| Crystal | Functional | Remark | Result |
|---|---|---|---|
| NHN adsorbed on Mo(110) | rev-vdW-DF2 | this method missed its lab check | formation energy (against NH3(g) and H2(g)) -0.25 eV |
| the reaction CH3NC(CH3)(O)NCH3* + O* → CH3NC(CH3)(O)NCH2* + OH* on Co(0001) | rev-vdW-DF2 | not checked against measurements | reaction energy (each species adsorbed separately) 0.16 eV |